Calculations on BaGa$_{2}$Se$_{4}$ in I422 with HSE06 hybrid DFT yield a calculated least direct gap of 2.99 eV. With the Bethe-Salpeter equation (on r2SCAN's bands), we obtain for CsInO$_{2}$ in P4/nmm (gap: HSE06) a binding energy of the lowest singlet exciton by the Bethe-Salpeter equation of 0.385 eV, a height of the first bright exciton above the lowest singlet of 88 meV, a total oscillator strength of the first bright exciton of 0.44 per nm³, a best-polarised oscillator strength of the first bright exciton of 0.7 per nm³ and a height of the lowest singlet exciton above the lowest triplet of 58.0 meV. Calculations on Sr$_{2}$CuAuAs$_{2}$ in Pmma with HSE06 hybrid DFT yield a calculated band gap of 0.18 eV. Calculations on SrSnN$_{2}$ in I$\bar{4}$2d with r2SCAN meta-GGA yield an electronic permittivity by r2SCAN of 5.76.